When silicon atoms randomly occupying nickel lattice sites in NiSi<sub>2</sub> in Fm-3m (12.1 defects per 100 lattice sites, i.e. 36% of the Ni sublattice) is calculated with LDA on PBEsol geometries (remark: the lattice partly rebuilt itself on relaxing; a cell changed shape, which a film might not allow), the density of states at the Fermi level is 0.31 states/(eV atom).

When silicon–oxygen bond rupture by HF<sub>2</sub>⁻ together with NH<sub>4</sub>⁺ in water for the Si(OSiH<sub>3</sub>)<sub>2</sub>(CH<sub>3</sub>)–OSiH<sub>3</sub> cluster representing a low-k organosilicate (1 M pre-complexed etchant, +3 explicit H2O, associative route) is calculated with PBE0-D3(BJ)/SMD//B3LYP-D4 (remark: this method missed its lab check; the change with temperature is unreliable), the log10 of the Eyring rate constant per bond (s⁻¹) at 80 °C and 1 M preassociated etchant is 0.6.

When gaseous Nb(NH2)3 (name: triamidoniobium) is calculated with ωB97X-D3(BJ), the centre-to-ligand Nb–N distance is 1.992 Å, the smallest ∠(N–Nb–N) is 113 degrees and the widest N–Nb–N angle is 128 degrees.

When the N_O defect in a-In-Ga-Zn-O with a cation ratio of In:Ga:Zn = 3:1:1 (on a threefold-coordinated O site with Ga (1.85, 1.95 Å) and In (2.16 Å) neighbors in the pristine host) is calculated with HSE06 (relaxed in HSE06) (remark: a learned potential made the glass; not checked against measurements, and a related check on crystals missed; the RPA puts such levels lower in energy; one site in one model), the charge-state transition level (+/-) under the CBM is -0.11 eV.

We ran HSE06 on r2SCAN geometries on bulk Si (Fd-3m) containing Ga_Si defects at a site fraction of 1.85% (9.2×10²⁰ cm⁻³) (periodic neutral impurities, r2SCAN lattice of the undoped host, spin-orbit coupling neglected) (remark: not checked against measurements) and found that its free-hole count per dopant is 1 and its calculated host E<sub>g</sub> without dopants is 1.149 eV.

We ran DFT (PBEsol) on cadmium at the silicon position (Cd<sub>Si</sub>) in 4H-SiC (polytype: 4H, site: Si (hexagonal), charge: -2 e) (remark: from a small supercell, whose images affect the defect strongly) and found that its smallest eigenvalue of the on-site force-constant matrix of Cd is 15.3 eV/Å², its on-site IFC of Cd (intermediate axis) is 15.6 eV/Å² and its maximum principal value of the onsite force-constant tensor Φ<sub>ii</sub> of the cadmium atom is 15.6 eV/Å².

We ran ωB97M-V//ωB97X-D3(BJ) on the gas-phase dissociation CdS⁺ → Cd⁺ + S (remark: not checked against measurements) and found that its dissociation energy at 0 K is 1.79 eV.

We ran PBEsol ΔSCF on r2SCAN+rVV10 geometries on a Co atom (in C5H5Co; bonded to 5 C, and to 2 Si and 2 Ti of the surface) of reacted CoCp(CO)2 (split into C5H5Co (on Si and Ti), CO (on Ti) and CO (on Si and Ti)) on clean (001) face of TiSi<sub>2</sub> in the C54 structure (surface coverage 0.64 nm⁻²) (remark: its lab check passed, but had no case like this; the thin slab distorts; the surface is metastable, as it has a lower form; its calibration, in a metal, may not carry over; other products may be lower; less sure for a transition metal in a compound) and found that its Co 2p3/2 core-level binding energy relative to E<sub>F</sub> (calibrated against one experimental peak) is 778.58 eV.